An O atom (bonded to 3 In and 1 Zn; 3.00 Å from the defect) at an O vacancy (charge 0; the missing O was bonded to 1 In, 1 Ga and 1 Zn; nearest metals Ga at 1.5 Å, In at 1.7 Å, Zn at 2.3 Å, In at 3.2 Å and Zn at 3.4 Å) in a-In–Ga–Zn–O with cation ratio In:Ga:Zn = 4:2:3 was studied in r2SCAN (remark: such values missed their lab check; a learned potential made the glass), where its quadrupole coupling C_Q of ¹⁷O equals 1.05 MHz and its field-gradient asymmetry η equals 0.48.
Cu2GeS3 [Imm2] (relaxed using the r2SCAN functional, a the shortest axis and b the longest) was studied in r2SCAN (remark: its Fermi surface is small, so slight doping could change this greatly; it has a gap, or nearly one, in some functional, so may be no metal), where its product ρλ of resistivity and mean free path (constant mean free path, along a) equals 342 ×10⁻¹⁶ Ω m², its product ρλ of resistivity and mean free path (constant mean free path, along b) equals 1470 ×10⁻¹⁶ Ω m², its product ρλ of resistivity and mean free path (constant mean free path, along c) equals 994 ×10⁻¹⁶ Ω m² and its product ρλ of resistivity and mean free path (constant mean free path, from the conductivity's mean over directions) equals 651 ×10⁻¹⁶ Ω m².
Within scalar-relativistic r2SCAN, a pair of neutral Be and Ru atoms in vacuum (projectile: Be, target: Ru at rest, energy: lab frame, scattering: classical, potential: repulsive part, state: lowest found) (remark: not checked against measurements) is found to have a nuclear stopping cross section (at 109 eV) of 35.0 eV Å², a nuclear stopping cross section (at 327 eV) of 58.3 eV Å², a nuclear stopping cross section (at 1089 eV) of 87.4 eV Å² and a nuclear stopping cross section (at 3268 eV) of 109 eV Å².
the transition state in the aqueous cleavage of the Si-N bond of Si(OH)2-NH in the ring Si(OH)2NH(SiH2NH)2 (a cluster model of silicon nitride) by water (3 further explicit waters, in pure water, direct path with no adduct; at this point: Si-O forms, Si-N breaks and 3 H transfers) was studied in ωB97M-V/SMD//B3LYP-D4, where its Si-N Wiberg bond order (bond to the leaving group) equals 0.18, its intrinsic atomic orbital charge on the central Si equals 1.81 e, its intrinsic atomic orbital charge on the leaving N equals -0.98 e and its Si-O Wiberg bond order (forming bond) equals 0.42.
Within HSE06, the Ti interstitial (Ti_i) in wurtzite GaN (charge +1, spin 3/2, about C3v symmetry, nucleus: N with 4 Ga at 1.96 to 2.03 Å and 1 Ti at 2.38 Å, 2.38 Å from the atom with the most spin, mean of 3 alike) (remark: the ground state is unsure) is found to have an isotropic ¹⁴N hyperfine coupling a of 2.20 MHz, an axial ¹⁴N hyperfine coupling b (A∥ = a + 2b) of 0.47 MHz, a quadrupole coupling eQVzz/h of ¹⁴N of 0.58 MHz, a field-gradient asymmetry η of 0.32, a net spin on the atom (in its Voronoi cell) of 0.046 electrons and a net s spin on the atom (in its PAW sphere) of 0.002 electrons.
H on O's site in α-Al2O3 [R-3c] (charge -1, H relaxed off the site, like an interstitial beside a vacancy, no free-carrier scattering, 1e20 defects/cm³, averaged over directions) was studied in PBEsol (partly with r2SCAN force constants) + T-matrix and Boltzmann transport (remark: the same calculation in r2SCAN missed its lab check on dopants that give free carriers), where its lattice thermal conductivity at 300 K (with only the defect's mass change) equals 36.1 W/(m K).
Within ωB97X-D3(BJ), gaseous Mo(O)EtCl⁻ (doublet, rearranged, anion of: chloro(ethyl)oxomolybdenum) is found to have a Mo-O distance of 1.681 Å, a shortest Mo-C distance of 2.131 Å and a Mo-Cl distance of 2.395 Å.
Within RPBE//rev-vdW-DF2, CH3N(CH3)CH2CH(CH2)O adsorbed on θ-CuAl2(001) with Al termination (remark: the same calculation in rev-vdW-DF2 missed its lab check; the surface itself rearranges) is found to have a formation energy (against CH4(g), H2O(g), NH3(g) and H2(g)) of 4.86 eV.
Within ωB97M(2) with measured sublimation enthalpies and rev-vdW-DF2's formation energy of the solid, the reaction Ni(CH2CHCH2)Cp(g) + 2 SiH4(g) → NiSi2(s) + CpH(g) + CH3CHCH2(g) + 3 H2(g) (remark: the same calculation in ωB97M-V missed its lab check) is found to have a reaction enthalpy at 298 K of -0.99 eV.
Within optB88-vdW//rev-vdW-DF2, Cu(hfac) adsorbed on Cu(111) (hfac: hexafluoroacetylacetonate) (remark: the same calculation in rev-vdW-DF2 missed its lab check) is found to have a formation energy (against Cu(s), H2O(g), CH4(g), HF(g) and H2(g)) of 9.12 eV.
The reaction N-H* + HfCl4 → N-HfCl3* + HCl (first ligand exchange) on aminated monoclinic HfO2(001), with 3.8 bridging NH2 and 3.8 bridging OH per nm² (lateral cell area of 1.06 nm²) was studied in HSE06-D3(BJ)//r2SCAN+rVV10 (remark: r2SCAN+rVV10 missed its lab check on barriers; other bonds change too), where its activation barrier (from the adsorbed state) equals 1.90 eV, its transition-state energy (relative to the separated reactants) equals -0.75 eV, its reverse barrier (from the adsorbed products) equals 0.09 eV and its overall barrier (largest rise from any state to a later one, desorption included) equals 2.18 eV.
A Ga-site vacancy (V_Ga) in indium gallium zinc oxide (InGaZnO4) [P2/m] (Ga and Zn ordered in rows, charge -2, spin 1/2, about Cs symmetry, nucleus: In with 6 O at 2.09 to 2.25 Å, 4.81 Å from the atom with the most spin, mean of 2 alike) was studied in DD-PBE0 on HSE06 geometries (remark: this charge is never the stable one; a lower, rearranged state exists; the state is in doubt), where its quadrupole coupling eQVzz/h of ¹¹⁵In equals 195 MHz and its net spin on the atom (in its Voronoi cell) equals 0.000 electrons.
Within RPBE ΔSCF on r2SCAN+rVV10 geometries, an N atom (bonded to 3 F, and to Ru of the surface) of intact adsorbed NF3 on bare Ru(0001) (coverage 0.99 per nm²) (remark: its lab check passed, but had no case like this; at best metastable, as a reacted form is lower) is found to have a core-level N 1s binding energy (from the Fermi level, calibrated to one measured line) of 404.20 eV.
Within optB88-vdW//rev-vdW-DF2, the reaction Ti(N(CH3)2)2* → Ti(CH3NCH2)(N(CH3)2)* + H* on Al-terminated Al3Ti(110) (remark: this method puts whole depositions too far uphill; the program warned about an electronic state) is found to have a reaction energy (each species adsorbed separately) of 0.22 eV.
thermally driven atomic layer deposition of TiSi2 on TiSi2(111) (C54 phase, Si termination) with the TiF4 half-cycle followed by the SiH3Cl half-cycle (doses: 10 Pa for 2 s then 100 Pa for 10 s, with 5 s purges) was studied in a mean-field microkinetic model on optB88-vdW//rev-vdW-DF2 (worse than guessing on published processes) (remark: this model missed its lab check; some by-products' volatility is assumed; saturation is unsure, as dense layers rebuild the surface; no growth of TiSi2; that may be false, as this functional puts deposition too far uphill), where its net Si growth per cycle (200 °C) equals 0.19 atoms/nm² and its net Ti growth per cycle (200 °C) equals 0.094 atoms/nm².
Al,Ti-codoped t-Hf0.5Zr0.5O2 (P42/nmc) with 12.5% Al and 6.25% Ti on the cation sublattice and 3.12% of O sites vacant for charge compensation (fully relaxed, single Hf13Zr13Al4Ti2O62 SQS) was studied in r2SCAN (remark: the same calculation in r2SCAN+rVV10 missed its lab check; a more distorted form of the stress-free polar phase is lower), where its energy relative to the polar Pca21 phase equals -41.1 meV per formula unit.